Q: What does harmonic transition-state theory on optB88-vdW//rev-vdW-DF2 give for the surface reaction SiBr3N(CH3)2_ads → SiBr2N(CH3)2_ads + Br_ads on C54-type TiSi2(131) terminated by both Si and Ti atoms (axis convention a < b < c) (remark: the same calculation in rev-vdW-DF2 missed its lab check on barriers; no saddle was found on the path)?
A: The lg(k_fwd/s⁻¹) at 200 °C is 11.6, the lg(k_fwd/s⁻¹) at 300 °C is 11.8, the lg(k_fwd/s⁻¹) at 400 °C is 12.0 and the log10 of the probability of reaction per surface impingement from the gas at 300 °C is 0.0.

Task: estimate the r²SCAN+rVV10 result for fluorinated anatase-phase TiO2(101) with 5.2 and 5.2 nm⁻² of terminal and bridging F respectively, after replacing 0.9 nm⁻² O by 2 F each (periodic surface cell, 1.16 nm² in area) (remark: a rebuilt layer, which a real surface needn't reach; from a provisional projection).
Answer: mean back-bond ICOHP before the modification step for surface titanium that takes up 1 added F (only bonds to fluorine and oxygen that remain intact) -4.15 eV and ICOHP averaged over the intact back bonds from surface Ti carrying 1 added F to its F and O neighbors, after modification -4.37 eV

Task: estimate the r²SCAN+rVV10 result for a free-standing (-111) film of 6 cation layers cut from monoclinic (P21/c) Hf0.5Zr0.5O2 (Hf and Zr in alternate planes, bare, doped with 1 Mg for Hf and 1 O vacancy per 44 Å² cell, dopants in the outermost cation layer) (remark: not checked against measurements).
Answer: mean Δ bond vector, doped vs undoped, in cation layer 1 from the dopant-side face 0.44 Å, mean Δ bond vector, doped vs undoped, in cation layer 2 from the dopant-side face 0.09 Å, mean Δ bond vector, doped vs undoped, in cation layer 3 from the dopant-side face 0.04 Å, mean Δ bond vector, doped vs undoped, in cation layer 4 from the dopant-side face 0.02 Å, mean Δ bond vector, doped vs undoped, in cation layer 5 from the dopant-side face 0.01 Å and mean Δ bond vector, doped vs undoped, in cation layer 6 from the dopant-side face 0.01 Å

Task: estimate the ωB97X-D3(BJ) result for gaseous Mo(C2Me2)(CO)5 (name: (2-butyne)pentacarbonylmolybdenum).
Answer: shortest center-to-ligand Mo-C distance 1.989 Å, largest Mo–C separation between centre and ligand 2.459 Å, smallest C–Mo–C valence angle 88 deg, widest angle at molybdenum between two Mo–C bonds 178 deg, smallest C-Mo-C2Me2 angle 91 degrees and largest C-Mo-C2Me2 angle 180 degrees

Task: estimate the DD-r²SCAN result for C on O's site in HfZrO4 (Pc) (on the O site with 1 Hf + 2 Zr neighbours at a mean 2.11 Å, net spin 1 μB at charge +1 and 0 μB at charge 0, in a metastable form at charge +1) (remark: one charge is never the lowest (negative U); such barriers missed their lab check, and real ones can be far lower).
Answer: classical electron-capture energy barrier from the crossing of the configuration-coordinate curves, initial charge +1 1.00 eV and Marcus-theory energy barrier to electron capture, initial charge +1 0.71 eV

Task: estimate the DFT (r2SCAN) result for a Zn atom (bonded to 4 O; 2.82 Å from the defect) at interstitial H (charge -1; as H on metal; nearest metals Zn at 1.7 Å, Zn at 1.8 Å, Zn at 2.8 Å, Zn at 3.3 Å and Zn at 3.4 Å) in amorphous gallium-zinc oxide (1:5 Ga:Zn) (remark: such values missed their lab check; a learned potential made the glass; usually not the lowest form at this charge).
Answer: ⁶⁷Zn quadrupole coupling C_Q (eQV_zz/h) -33.5 MHz and EFG asymmetry parameter η 0.47

Q: What does r²SCAN ΔSCF on r²SCAN+rVV10 geometries give for an O atom (bonded to H and C, and to Ga of the surface) of intact adsorbed iPrOH on bare GaAs(110) (coverage 0.74 per nm²) (remark: its lab check passed, but had no case like this)?
A: The EB(O 1s) (adsorbate-free surface E_vac = 0, calibrated to one experimental line) is 538.24 eV.

Q: What does r²SCAN on HSE06 geometries give for Si_B–V_N in c-boron nitride (charge 0, spin 1, about C3v symmetry, nucleus: B with 3 N at 1.54 to 1.56 Å and 1 Si at 2.18 Å, 2.18 Å from the atom with the most spin, mean of 3 alike)?
A: The nuclear quadrupole coupling constant of ¹¹B is 0.46 MHz and the site spin magnetisation (Voronoi-cell integration) is 0.359 electrons.